* Cl substituting for O in a stack of amorphous ZrO2 sandwiched between TiN(001) electrodes, with 5.2 nm⁻² of excess O, mixed Ti/Zr site (1 Ti, 2 Zr), 2.1 Å from the electrode's outermost plane at interface 1, 8.6×10¹³ cm⁻²: LAK (remark: one site in one model) Bader charge transfer from defect to electrode, in electrons gained by the electrode 0.29, net Bader charge of the Cl atom -0.70 e